Computed values

Within LDA, the (110) surface of HfW (Pm-3m) (9.3 Å thick) is found to have a work function of 4.65 eV.
Within PBEsol+SOC, a thin film exposing the (010) face of NbWMo (~9 Å thick, indexed on the ordered crystal's axes) is found to have a work function of 4.62 eV.